Ga3Al2As4Sb (space group R3m, No. 160) | r²SCAN | a-axis length 4.078 angstrom | lattice constant c 49.94 angstrom | crystallographic density D_x 4.741 g cm⁻³ | average nearest-neighbour interatomic distance 2.471 angstrom
Pb4SSe2Te (space group R3m, No. 160) | HSE | a-axis length 4.386 angstrom | lattice constant c 43.01 angstrom | crystallographic density D_x 7.971 g cm⁻³ | average nearest-neighbour interatomic distance 3.074 angstrom | shortest S–neighbor distance in the first coordination shell 3.015 angstrom | maximum first-shell bond length around sulfur 3.016 angstrom